At the r²SCAN level, the (101) facet of Ga$_2$SbP (space group I$\bar{4}$2d) (top layer Sb, then Ga, from the bulk band edges) shows a conduction band minimum below the vacuum level of 3.39 eV.
According to r2SCAN+rVV10, the (110) facet of Ag$_2$InGaTe$_4$ (space group I$\bar{4}$) (top layer AgGaTe$_2$, then Te, from the bulk band edges) has an ionization energy of 5.20 eV.
At the r2SCAN with HSE06 band edges level, the point defect Cd$_{Cu}$ in copper cadmium tin sulphide (space group Pmn2$_1$) (in the growth that favours it most) shows a formation energy at the VBM for charge state +1 of -0.21 eV, a formation energy at the VBM for charge state 0 of 0.91 eV and a formation energy at the VBM for charge state -1 of 2.31 eV.
At the r²SCAN level, the (10$\bar{1}$1) facet of NaLi$_3$BaB$_6$O$_{12}$ (space group R$\bar{3}$) (top layer O, then Li, B, O, O and 2 O) shows an energy of occupied surface states above the valence band maximum of 1.14 eV, a lowest empty surface level below the bottom of the conduction band of 0.86 eV and a mean in-plane tensile surface stress of 0.5 N/m.
At the r²SCAN level, the (101) surface of D022 TaAl3 (space group I4/mmm) (ending in Al over Ta) shows an electron work function of 4.53 eV. In experiments on TaAl3 (phase not stated), the work function is 3 eV (1500 K, approximate).
At the r²SCAN level, the (20$\bar{1}$) facet of LaY$_3$O$_6$ (space group C2) (top layer YO$_3$, then 2 La, from the bulk band edges) shows an ionization energy of 4.61 eV.
According to r²SCAN, the (Be$_{In}$ + Be$_{In}$) complex in zinc-blende indium monophosphide (space group F$\bar{4}$3m) (remark: the host may rearrange around Be_In–Be_In(0)) has a (2-/0) defect level above the top of the valence band of 0.12 eV.
At the r²SCAN level, the (001) surface of BaCuN (space group C2/c) (ending in Ba over Ba and N) shows an electron work function of 2.50 eV.
According to DD-RSH-CAM, the point defect H$_{i}$ in NaErS$_2$ (space group R$\bar{3}$m) (remark: 4f levels left out) has a (1-/1+) defect level above the top of the valence band of 2.58 eV and a (1-/1+) defect level below the bottom of the conduction band of 1.35 eV.
At the r²SCAN level, the Rh_Sn + Sn_Rh antisite pair in RhSn$_4$ (space group P3$_1$21) (charge: 0) shows a formation energy of a pair of neighbouring anti-site defects of 2.19 eV.
At the r2SCAN with HSE06 band edges level, the point defect v$_{O}$ in Hf$_3$GeO$_8$ (space group P$\bar{4}$3m) (site 4e at 0.7 0.7 0.7) (remark: further charges may be stable) shows a ZPL energy for hole capture by the +1 charge state of 3.13 eV, a lattice relaxation energy for hole capture by the +1 charge state of 2.02 eV, a luminescence band maximum for radiative capture of a hole by the defect with charge +1 of 1.11 eV and a PL FWHM (300 K, hole capture, initial charge +1) of 0.82 eV.
At the r2SCAN+U on a learned potential's paths level, magnesium vacancy hopping in Mg$_7$NiO$_8$ (space group P4/mmm) (ion charge: 2, path: the easiest that leads in all three directions) shows an E$_m$ (3D) of 2.25 eV.